First-principles data

At the HISS level, interstitial W in α-Al2O3 in R-3c (net spin 1 μB at charge +3 and 2 μB at charge +2, in a metastable form at charge +3) (remark: one charge is never the lowest (negative U); the same atoms are lower as another defect; such barriers missed their lab check, and real ones can be far lower) shows a Marcus hole-capture barrier, q = +2 of 1.42 eV. According to DD-r2SCAN, P on Si's site next to interstitial O in alpha-quartz SiO2 in P3221 (net spin 0 μB at charge +1 and 1 μB at charge 0, in a metastable form at charge 0) (remark: a lower electronic state was found; one vibration describes it poorly; such barriers missed their lab check, and real ones can be far lower) has an E$_{b}$ (Marcus), electron capture, q = +1 of 0.07 eV, a classical h⁺ capture barrier (CCD curve crossing, q$_{initial}$ = 0) of 0.02 eV and a Marcus hole-capture barrier, q = 0 of 0.04 eV. At the r²SCAN level, the In-H pair (In$_\text{Hf}$–H$_\text{i}$) in monoclinic HfO$_{2}$ (total spin moment of 1 μB in the -1 charge state and 0 μB in the -2 charge state, with a metastable structure in the -1 charge state) (remark: one charge is never the lowest (negative U); the pair isn't bound at some charges; the host also self-traps holes; such barriers missed their lab check, and real ones can be far lower) shows a Marcus hole-capture barrier, q = -2 of 0.02 eV. According to HSE, an Ir atom occupying a Zn lattice site (IrZn) in ZnO (spin-polarized, total moment 2 μB at charge state +1 and 3 μB at charge state 0) (remark: a lower electronic state was found; one vibration describes it poorly; from an extrapolated curve; such barriers missed their lab check, and real ones can be far lower) has an E$_{b}$ (Marcus), electron capture, q = +1 of 0.34 eV, a classical h⁺ capture barrier (CCD curve crossing, q$_{initial}$ = 0) of 0.56 eV and a Marcus hole-capture barrier, q = 0 of 0.04 eV. According to DD-r2SCAN, an Ag atom occupying a Hf lattice site (AgHf) in HfZrO$_{4}$ in Pc, No. 7 (total spin moment of 2 μB in the +1 charge state and 1 μB in the 0 charge state, with a metastable structure in the 0 charge state) (remark: the same atoms are lower as another defect; the carrier changes its orbital on the way; the host also self-traps holes; such barriers missed their lab check, and real ones can be far lower) has a Marcus hole-capture barrier, q = 0 of 0.01 eV. According to HSE, a Sn atom occupying a Zn lattice site (SnZn) in ZnSe (spin-polarized, total moment 0 μB at charge state +2 and 1 μB at charge state +1) (remark: such barriers missed their lab check, and real ones can be far lower) has an E$_{b}$ (Marcus), electron capture, q = +2 of 0.22 eV, a classical h⁺ capture barrier (CCD curve crossing, q$_{initial}$ = +1) of 0.32 eV and a Marcus hole-capture barrier, q = +1 of 0.24 eV. According to HISS, a divacancy (V2) (VC–VC) in C in Fd$\bar{3}$m, No. 227 (spin-polarized, total moment 1 μB at charge state +1 and 2 μB at charge state 0) (remark: the spin is unsure; a real capture probably passes through an excited state; such barriers missed their lab check, and real ones can be far lower) has a Marcus hole-capture barrier, q = 0 of 1.36 eV. According to HISS, Ge on Cd's site in zinc-blende CdTe in F-43m (net spin 1 μB at charge +1 and 0 μB at charge 0) (remark: such barriers missed their lab check, and real ones can be far lower) has an E$_{b}$ (Marcus), electron capture, q = +1 of 0.34 eV, a classical h⁺ capture barrier (CCD curve crossing, q$_{initial}$ = 0) of 0.34 eV and a Marcus hole-capture barrier, q = 0 of 0.22 eV.